GaO4P (I-4) by r²SCAN => basal-plane hole effective mass 8.1 m_e, m_h* along c 12 m_e
Ac2HfRb2S6 (C2/m) by r2SCAN+rVV10 => m* of holes at 2° from the a-axis 2.7 m_e, effective hole mass parallel to b 3.4 m_e, hole effective mass at 2° from the normal to the ab plane 9.5 m_e
Sr2Ta2O7 (C2/m) by r²SCAN => hole effective mass at 9° from [10−1] 1.6 m_e, effective mass of holes in the [101] direction 2.4 m_e, effective hole mass parallel to b 5.1 m_e
O5Ta2 (C2/m) by r²SCAN => m_h* along c 1.2 m_e, effective hole mass parallel to b 2.5 m_e, effective mass of holes in the a direction 20 m_e
Gd2O11Ti4 (C2/c) by r²SCAN => hole effective mass at 2° from the c axis 3.7 m_e, effective hole mass parallel to b 8.3 m_e, m_h at 2° to the (100) plane normal 12 m_e
In3ICl2 (I4/mmm) by r2SCAN+rVV10 => basal-plane hole effective mass 0.17 m_e, m_h* along c 2.6 m_e
BiCs4La3S8 (R-3m) by r2SCAN+rVV10 => basal-plane hole effective mass 1.1 m_e, m_h* along c 4.4 m_e
In2MgS2Se2 (R-3m) by r2SCAN+rVV10 => basal-plane hole effective mass 1.9 m_e, m_h* along c 26 m_e